{"compound": "missing O atom at the (010) 180° domain wall of ferroelectric orthorhombic HfO2 (space group Pca2₁)", "system": "with the tetragonal pattern reversed and the polar layers in register, which is locally Pbca, charge +2, defect at (0.25, 0.75, 0.25) of the non-polar parent's cell, 3-fold O site, one defect per 106 Å² of wall, wall moving with oxygen crossing the cation plane", "method": "r²SCAN+rVV10", "remark": "not checked against measurements; uncorrected for its images' field, which can attract the wall", "easier-direction activation barrier for a domain-wall step across the defect [eV]": 1.493, "Ea for the wall step through the defect, harder direction [eV]": 1.582, "largest overall uphill energy for the domain wall to get past the defect, easier of the two directions [eV]": 1.911, "overall energy barrier for the domain wall to pass the defect, harder direction [eV]": 1.911}
{"compound": "Mg substituting for Al at the 180° domain wall on (21-30) in wurtzite AlN", "system": "an IDB* with a kink every 2½ cells, whose step moves those kinks, charge -1, one defect per 123 Å² of wall", "method": "LDA on r²SCAN+rVV10 geometries", "remark": "not checked against measurements; uncorrected for its images' field, which can attract the wall", "easier-direction activation barrier for a domain-wall step across the defect [eV]": 1.158, "Ea for the wall step through the defect, harder direction [eV]": 1.165, "largest overall uphill energy for the domain wall to get past the defect, easier of the two directions [eV]": 1.527, "overall energy barrier for the domain wall to pass the defect, harder direction [eV]": 1.562}
{"compound": "substitutional Sn_Ti at the 180° domain boundary on (100) in tetragonal BaTiO3", "system": "with a and b clamped to SrTiO3, charge 0, defect at (0.5, 0.5, 0.5) of the non-polar parent's cell, one defect per 65 Å² of wall, wall moving held flat", "method": "r²SCAN on r²SCAN+rVV10 geometries", "remark": "not checked against measurements; the defect partly reverses its neighbours", "easier-direction activation barrier for a domain-wall step across the defect [eV]": 0.163, "Ea for the wall step through the defect, harder direction [eV]": 0.163, "largest overall uphill energy for the domain wall to get past the defect, easier of the two directions [eV]": 0.345, "overall energy barrier for the domain wall to pass the defect, harder direction [eV]": 0.345}
{"compound": "Al impurity replacing Hf at the 180° DW on (110) in the polar o-phase (Pca2_1) of Hf0.5Zr0.5O2", "system": "with the tetragonal pattern reversed and the polar layers in register, cations ordered in planes that alternate along c, charge -1, defect at (0, 0, 0) of the non-polar parent's cell, one defect per 74 Å² of wall, wall moving with oxygen crossing the cation plane", "method": "HSE06 on r²SCAN+rVV10 geometries", "remark": "not checked against measurements; depends on the cell's width; uncorrected for its images' field, which can attract the wall", "easier-direction activation barrier for a domain-wall step across the defect [eV]": 0.326, "Ea for the wall step through the defect, harder direction [eV]": 0.502, "largest overall uphill energy for the domain wall to get past the defect, easier of the two directions [eV]": 0.483, "overall energy barrier for the domain wall to pass the defect, harder direction [eV]": 0.502}